Calculated properties

At the DFT (r2SCAN) level, a free-standing 0.62 nm thick (110) film of CoSi (P213, #198) (12 layers, Si on both surfaces, cut plane 0.58 Å above the next Co/Si layer, 3.7 F per nm² as an ordered adlayer on the top surface) (remark: magnetic here, unlike the bulk, perhaps spuriously; functionals differ widely on its moments) shows a density of states at the Fermi level (per atom of the conductor) of 0.0942 states/(eV atom).